a polar o-phase (Pca21) HfO2 (010) film with 6 layers of metal ions and vacuum on both sides (polar axis [001], F-substituted surfaces, 2 O per 26 Å² on each face exchanged for 2 F apiece) was studied in r2SCAN+rVV10 (remark: not checked against measurements; the k-mesh can miss a band edge), where its VBM depth below the mean vacuum level of the two faces equals 7.55 eV, its mean electron affinity of the two faces equals 2.82 eV and its calculated Eg (counting any surface states) equals 4.74 eV. Within HSE06 on r2SCAN+rVV10 geometries, a free-standing (-111) film of 4 cation layers cut from monoclinic (P21/c) ZrO2 (bare) (remark: not checked against measurements; the k-mesh can miss a band edge) is found to have a VBM depth below the mean vacuum level of the two faces of 7.54 eV, a mean electron affinity of the two faces of 2.48 eV and a calculated Eg (counting any surface states) of 5.05 eV. a polar o-phase (Pca21) Hf0.5Zr0.5O2 (110) film with 8 layers of metal ions and vacuum on both sides (both faces modified, each with 1 × (2 F replacing one O) per 37 Å² cell, Hf and Zr occupying alternate planes, polar along c) was studied in HSE06 on r2SCAN+rVV10 geometries (remark: not checked against measurements; the k-mesh can miss a band edge), where its VBM depth below the mean vacuum level of the two faces equals 8.95 eV, its mean electron affinity of the two faces equals 3.35 eV and its calculated Eg (counting any surface states) equals 5.59 eV.